First-principles data

## GaSe (gallium selenide), ultrathin sheet, parallel-stacked bilayer, Se on top of Ga
vdW-DF-cx results
conduction band minimum below the vacuum level: 3.95 eV

## Bi2Se3 (bismuth selenide), ultrathin sheet, parallel bilayer, Se-on-Se stacking
PBE+D4 results
conduction band minimum below the vacuum level: 5.01 eV

## Bi2Te3, sheet
PBE+D3(BJ) results
conduction band minimum below the vacuum level: 4.30 eV

## InS, sheet, two layers, parallel, S over S
PBE+D3(BJ) results
conduction band minimum below the vacuum level: 4.64 eV

## MoS2, sheet, two layers, parallel, S over S
PBE+D3(BJ) results
conduction band minimum below the vacuum level: 4.16 eV

## InSe (indium monoselenide), ultrathin sheet
PBE+D3(BJ) results
conduction band minimum below the vacuum level: 4.37 eV

## Sb2Te3 (antimony telluride), ultrathin sheet
DFT-HSE06 results
conduction band minimum below the vacuum level: 4.09 eV

## MoTe2 (molybdenum ditelluride), ultrathin sheet, 2L, θ = 0°, Te-over-hollow registry
DFT (LDA) results
remark: doubtful
conduction band minimum below the vacuum level: 4.03 eV

## MoSe2 (molybdenum diselenide), ultrathin sheet, parallel bilayer, Se-on-Se stacking
DFT (LDA) results
conduction band minimum below the vacuum level: 4.12 eV

## ordered In0.5Ga0.5S, ultrathin sheet, parallel bilayer, S-on-S stacking
PBE+D3(BJ) results
remark: doubtful
conduction band minimum below the vacuum level: 4.21 eV

## WSSe, ultrathin sheet
LDA+SOC results
remark: doubtful
conduction band minimum below the vacuum level: 4.35 eV

## SnS2, sheet, two layers, parallel, S over S
PBE+D3(BJ) results
conduction band minimum below the vacuum level: 5.23 eV

## Sb2SSeTe, ultrathin sheet, parallel-stacked bilayer, Te on top of S
PBE+D3 results
remark: doubtful
conduction band minimum below the vacuum level: 5.64 eV

## WSTe, ultrathin sheet
r2SCAN+D3(BJ) results
remark: doubtful
conduction band minimum below the vacuum level: 3.07 eV

## GeScSbSe4, ultrathin sheet, two monolayers stacked with a 180° twist, selenium above antimony
PBE+D3(BJ) results
remark: doubtful
conduction band minimum below the vacuum level: 4.86 eV

## SnZnTe2, sheet, two layers, turned 180°, Te over Te
PBE+D3(BJ) results
remark: doubtful
conduction band minimum below the vacuum level: 5.29 eV

## ordered In0.5Ga0.5Te, ultrathin sheet, 2L, θ = 0°, Te-over-hollow registry
r2SCAN+D4 results
remark: doubtful
conduction band minimum below the vacuum level: 3.82 eV

## ordered GaSe0.5S0.5, ultrathin sheet, parallel-stacked bilayer, Se on top of S
DFT-r2SCAN results
remark: doubtful
conduction band minimum below the vacuum level: 4.04 eV

## CdF2 (cadmium fluoride), ultrathin sheet, parallel-stacked bilayer, F on top of Cd
DFT (LDA) results
conduction band minimum below the vacuum level: 5.82 eV

## Zn2PBr, ultrathin sheet, two monolayers stacked with a 180° twist, bromine above phosphorus
DFT-r2SCAN results
remark: doubtful
conduction band minimum below the vacuum level: 3.97 eV

## CdBr2, sheet
HSEsol results
conduction band minimum below the vacuum level: 3.62 eV

## ordered In0.5Ga0.5Se0.5Te0.5, ultrathin sheet, two monolayers stacked with a 180° twist, selenium above tellurium
r2SCAN+D3(BJ) results
remark: doubtful
conduction band minimum below the vacuum level: 4.42 eV

## WSeTe, sheet, two layers, parallel, Se over W
RPBE results
remark: doubtful
conduction band minimum below the vacuum level: 3.00 eV

## BiSbTe3, ultrathin sheet, two stacked monolayers, same orientation, tellurium above deeper-lying tellurium
DFT (LDA) results
remark: doubtful
conduction band minimum below the vacuum level: 4.72 eV